DFT results

compound	symmetry	system	functional	remark	result
CuAu₇Ag₂	C2, no. 5	-	PET-OMat-S (machine-learned potential)	-	cell volume per atom 17.3 A^3/atom
chalcopyrite BeGeN₂	-	-	GGA-PBEsol	-	elastic Debye temperature θD 852.1 K
CdSbP	I2₁2₁2₁, no. 24	at the lattice parameters of CdAsP	r²SCAN	-	mean distance to the closest neighbouring atom 2.521 Å; average nearest-neighbor distance at the 2-coordinate Sb site 2.512 Å
BaZrSi2O7	C2	-	r²SCAN	without LO-TO splitting	highest Γ-point phonon frequency 976 cm⁻¹
ZrSnS₂Se₂	C2/m, no. 12	-	rVV10	doubtful: the gap is so narrow that the bands may be crossed or inverted	theoretical energy band gap 0.11 eV
Ti₂TaAu	Ama2, no. 40	-	PET-OMAD-S (machine-learned potential)	-	polycrystalline shear modulus in the Voigt-Reuss-Hill approximation 81.39 GPa; Young's modulus E in the Hill approximation 207.9 GPa; Poisson's ratio from the Hill-averaged bulk and shear moduli 0.278; polycrystalline longitudinal sound velocity 4.699 km s⁻¹; transverse wave speed cT in a polycrystalline solid 2.608 km s⁻¹; elastic Debye temperature θD 340.2 K
GaAl₃AsSb₃	P3m1, no. 156	-	r2SCAN+SOC	-	cell volume per atom 27.8 A^3/atom
NaHS	I4/m, no. 87	-	HSE	-	cell volume per atom 17.9 A^3/atom